Simulation summary

Task: estimate the r2SCAN molecular dynamics result for the recoil ejection of Al from the surface of AlN(0001), with three F for every four top Al atoms (kick along the outward normal to the Al atom, which has 3 Al-N and 2 Al-F bonds to the surface and lies 1.69 Å below the highest atom, 1.00 nm² cell at 0 K, one trajectory after a recoil of 18.23 eV).
Answer: height gained by the aluminum atom after 4.78 fs 0.54 Å, height gained by the aluminum atom after 9.96 fs 1.07 Å, height gained by the aluminum atom after 14.83 fs 1.52 Å, height gained by the aluminum atom after 21.13 fs 2.06 Å, height gained by the aluminum atom after 26.78 fs 2.50 Å and height gained by the aluminum atom after 34.02 fs 3.04 Å

Q: What does ωB97M-V//ωB97X-D3(BJ) give for the gas-phase dissociative electron attachment e⁻ + Ti(C5Me5)H3 → Ti(C5Me5)H2⁻ + H (remark: not checked against measurements)?
A: The E_th (thermochemical, 0 K) is 1.55 eV.

Q: What does PBEsol on HSE06 geometries give for an O vacancy (charge 0; 5.6 Å into the amorphous ZrO2 from the interface; nearest its centre are Zr at 2.3 Å, O at 2.3 Å and Zr at 2.3 Å) in a stack of amorphous ZrO2/amorphous Al2O3 heterostructure (remark: atoms' shifts narrowly missed their lab check; one small model of the interface)?
A: The defect-induced O 1s core-level binding energy shift (initial-state approximation, single atom at 3.3 Å from the defect centre, higher-valued of 2 groups there) is 0.06 eV, the defect-induced O 1s BE shift without final-state effects (one atom 3.5 Å from the defect center, lower signed value of the 2 site types there) is -0.07 eV, the defect-induced O 1s core-level binding energy shift (initial-state approximation, single atom at 3.5 Å from the defect centre, higher-valued of 2 groups there) is 0.03 eV, the defect-induced initial-state ΔE_B(Zr 3d) for one atom at a distance of 3.6 Å from the defect center is -0.01 eV and the defect-induced initial-state ΔE_B(O 1s) for one atom at a distance of 3.6 Å from the defect center is 0.00 eV.

Q: What does r2SCAN+rVV10 give for the etch step (*N)2(*NH)SiH + H2O(g) → (*N)(*NH)SiH(OH) + *NH (H2O breaking the Si-N back bond (to *N)) on (0001) face of β-Si3N4 carrying 6.0 Si–H and 6.0 NH per nm² (lateral cell size: 1.50 nm²)?
A: The theoretical band gap of the thin slab before the reaction step, including surface states is 4.52 eV and the theoretical energy gap E_g of the thin slab with its surface states after reaction, before product desorption is 4.54 eV.

Q: What does DD-r2SCAN give for phosphorus incorporated on the oxygen sublattice in cassiterite (O2Sn) (spin-polarized, total moment 0 μB at charge state +7 and 1 μB at charge state +6, not the lowest-energy structure but a metastable one at charge state +6) (remark: it has rearranged away from the named sites; one charge is never the lowest (negative U); an unsure charge correction; such barriers missed their lab check, and real ones can be far lower)?
A: The classical activation energy for hole capture at charge +6, from the CC diagram is 0.17 eV.

Task: estimate the r²SCAN result for an O vacancy–F complex near the amorphous Al2O3/bixbyite In2O3(001) interface (located in bixbyite-type In2O3 at a distance of 0.0 Å from interface 1) (remark: one site in one model; not checked against measurements).
Answer: binding energy (positive if bound) relative to interstitial F 7.2 Å into the bixbyite In2O3 (Fermi level at the VBM of bixbyite In2O3) 4.25 eV

Q: What does DD-PBE0 on HSE06 geometries give for palladium incorporated on the hafnium sublattice in monoclinic HfO2 (charge +1, spin 1/2, about C1 symmetry, nucleus: Hf with 7 O at 2.04 to 2.32 Å, 2.32 Å from the atom with the most spin) (remark: hardly checked against measurements for such a metal; the isotropic part lacks core polarization)?
A: The isotropic component of the ¹⁷⁷Hf hyperfine tensor is -11.7 MHz and the ¹⁷⁷Hf dipolar HFC A_dip (A∥ = A_iso + 2A_dip) is -0.58 MHz.

Q: What does RPBE//r2SCAN+rVV10 give for the reaction OH(surface) + 1/2 Cl2(g) → Cl(surface) + 1/2 O2(g) + 1/2 H2(g) on (0001)-oriented GaN with OH (θ = 0.75) and H2O (θ = 0.25) on separate top Ga atoms, after Cl-for-OH substitution at an areal density of 5.7 × 10¹⁴ cm⁻² (in-plane supercell area: 1.05 nm2) (remark: not checked against measurements; a rebuilt layer, which a real surface needn't reach; the polar slab has an unscreened field; the starting surface has a lower form)?
A: The coverage-averaged reaction energy, 0 → this coverage is 0.91 eV.

Q: What does r2SCAN+rVV10 give for a 6-atom bismuth nucleus on the clean InP(110) surface (lowest-energy geometry found, no chemical reaction with the support) (remark: this method missed its lab check; may include a change of the surface itself)?
A: The adatom detachment energy (one atom, final state an isolated adatom) is 1.17 eV.

Q: What does rev-vdW-DF2 give for HF adsorbed on Al/Ir-terminated IrAl(110) precovered with 11.7 F per nm² (1.02 nm² cell) (remark: this method missed its lab check on clean surfaces; the surface itself rearranges; the layer rearranges into a lower form than its reference; may include a further rebuilding of the surface)?
A: The adsorption energy, with more negative values meaning stronger binding is -0.63 eV and the change in adsorption energy relative to the clean surface (positive = weaker binding) is -0.36 eV.

Q: What does LDA give for polar orthorhombic (Pca21) Hf0.5Zr0.5O2 with C on 3.12% of the anion sites and compensating vacancies on 3.12% of the O sites (σ = 0, single SQS configuration, Hf16Zr16C2O60)?
A: The mean strain-clamped static permittivity, electronic plus ionic is 24.6, the static dielectric constant for E ∥ a (long axis), clamped cell is 21.3, the constant-strain static dielectric constant, b-axis component is 26.1 and the low-frequency dielectric constant along [001], the polar axis, at constant strain is 26.6.

Q: What does HSE06 on r2SCAN geometries give for a Zn atom (with a share of the trapped electrons; neighbours O at 2.03, 2.05 and 2.05 Å; nearest metal Zn at 2.54 Å; 1.27 Å from the defect) at an O vacancy (charge 0; the missing O was bonded to 4 Zn; nearest metals Zn at 1.3 Å, Zn at 1.7 Å, Zn at 1.8 Å, Zn at 2.9 Å and Zn at 3.5 Å) in amorphous Ga-Zn oxide (Ga:Zn = 1:5) (remark: such values missed their lab check; a learned potential made the glass)?
A: The ⁶⁷Zn quadrupolar coupling constant C_Q is 16.6 MHz and the asymmetry parameter of the nuclear quadrupole interaction is 0.57.

Q: What does transition-state theory on r2SCAN+rVV10 give for the ligand transfer F* + SiCl3(CH3) → Cl* + SiFCl2(CH3), which hands Cl to a top In atom (originally bonded to 3 O and 3 F) on fluorinated bixbyite In2O3(111), F areal density 3.4 × 10¹⁴ cm⁻² (in-plane supercell area: 1.78 nm2) (remark: this method missed its lab check on barriers)?
A: The log10 of the rate of passing over the activation barrier in s⁻¹ per available site, gas reactant at 1 Torr, 150 °C is -4.0, the log10 of the rate of passing over the activation barrier in s⁻¹ per available site, gas reactant at 1 Torr, 250 °C is -3.2 and the log10 of the rate of passing over the activation barrier in s⁻¹ per available site, gas reactant at 1 Torr, 350 °C is -2.6.

Q: What does HSE06 on r2SCAN geometries give for an O atom (neighbours Zn at 1.90 Å (which has 4 O), In at 2.05 Å (5 O), In at 2.21 Å (4 O), In at 2.38 Å (6 O); 2.36 Å from the defect) at an O vacancy (charge 0; the missing O was bonded to 3 In; nearest metals In at 1.8 Å, In at 1.9 Å, In at 2.4 Å, Zn at 3.0 Å and In at 3.8 Å) in a-InZnO (In:Zn = 5:1) (remark: such values missed their lab check; a learned potential made the glass)?
A: The C_Q(¹⁷O) is 1.50 MHz and the asymmetry parameter of the nuclear quadrupole interaction is 0.79.

Task: estimate the r²SCAN result for an O atom (bonded to 1 In and 2 Ga; 3.37 Å from the defect) at interstitial H (charge -1; as H on metal; nearest metals Ga at 1.6 Å, In at 2.3 Å, Ga at 3.0 Å, In at 3.1 Å and Ga at 3.2 Å) in amorphous In-Ga oxide (In:Ga = 1:5) (remark: not checked against measurements; a learned potential made the glass; usually not the lowest form at this charge; without the cell's charged background, about 0.2 eV higher per unit of positive charge; with the core hole its sign may differ).
Answer: O 1s BE shift (initial state only) vs. mean O BE of the defect-free film -0.06 eV and initial-state O 1s core-level binding energy shift relative to the same atom in the defect-free structure -0.01 eV

Q: What does r²SCAN give for an O atom (bonded to 3 In and 1 Ga; 2.90 Å from the defect) at interstitial H (charge -1; as a hydroxyl; nearest metals Ga at 2.3 Å, Ga at 2.4 Å, In at 2.8 Å, In at 3.0 Å and In at 3.1 Å) in a-InGaO (In:Ga = 3:1) (remark: not checked against measurements; a learned potential made the glass; it may ionize in a larger cell; metals trap two of the electrons, and in HSE06 such forms are almost never as stable as charge +1; without the cell's charged background, about 0.2 eV higher per unit of positive charge; with the core hole its sign may differ)?
A: The O 1s BE shift (initial state only) vs. mean O BE of the defect-free film is 0.36 eV and the initial-state O 1s core-level binding energy shift relative to the same atom in the defect-free structure is 0.06 eV.